Computed values

With DFT-r2SCAN, we obtain for interfacial Si in the Ir(111)/N-TaN(0001) coincidence interface (N-terminated TaN, WC structure type) (1 solute per 1.02 nm², 16:13 surface unit cell match, twist angle 13.9°, TaN strain 2.7% and 2.7%) (remark: not checked against measurements; an idealized interface, with no sites tried inside the TaN; the fracture surfaces are metastable) an E_seg^FS, solute from a bulk substitutional site in Ir to the TaN fracture surface (negative = binding) of -1.01 eV.
Calculations on Ge at the Σ5 (001) twist grain boundary in fcc Ir (one solute atom per 0.74 nm²) with DFT-r2SCAN (remark: not checked against measurements) yield a ΔE_seg,FS from substitutional bulk Ir, minimum-energy site on either fracture surface, negative if bound of -2.75 eV.
With DFT-r2SCAN, we obtain for molybdenum at the coincidence-lattice interface of iridium (111) with the titanium-terminated (111) face of TiN (1 solute per 1.02 nm², 16:13 surface unit cell match, twist angle 13.9°, TiN strain 0.8% and 0.8%) (remark: not checked against measurements; an idealized interface, with no sites tried inside the TiN; the conductor would break within itself first) a free-surface segregation energy of a solute from a substitutional site in bulk Ir to the Ir fracture surface (negative if bound) of -0.27 eV.